When cubic AgCu3Ti4O12 in #204 is calculated with DFT-r2SCAN, the bulk modulus is 230 GPa.
When the (101) surface of BaSrGe3 in Cmcm is calculated with DFT-r2SCAN, the surface energy is 0.5 J/m2.
We ran r2SCAN+rVV10 on hexagonal Ca2PbF6 in #174 and found that its volume is 13 Å³/atom.
When tetragonal CaMgTe2 in #122 is calculated with HSE06+D3, the energy of formation is -1.3 eV/atom.
When rhombohedral BaHf(BO3)2 in #148 is calculated with DFT-r2SCAN, the net moment is 0.0 μB/atom.
When rhombohedral TlNbO3 in #160 is calculated with DFT-HSE06, the calculated least direct gap is 2.47 eV.
When tetragonal SnGe4Si5(101) in #82 is calculated with DFT-r2SCAN (remark: may be polar), the surface energy is 1.3 J/m2.
When rhombohedral BaSr2V2O8 in #166 is calculated with DFT-r2SCAN, the volume is 15 Å³/atom.